Computed values

| formula | space group | system | method | calculated band gap Eg [eV] | expt. |
|---|---|---|---|---|---|
| TaAl₃ | Fm3̄m, #225 | - | HISS | 0.00 | TaAl3 (I4/mmm): band gap = 0 eV (metallic, no gap) |
| Sc₆WO₁₂ | R3̄, #148 | uniaxially strained by +2% along [11̄00], zero transverse strain | TASK | 4.14 | - |
| CaAg₂Si₂ | I4/mmm, #139 | (100)-plane biaxial strain: +1.2% | OFR2 | 0.00 | - |
| Sr₃CaO₄ | Pm3̄m, #221 | - | LC-ωPBE | 10.29 | - |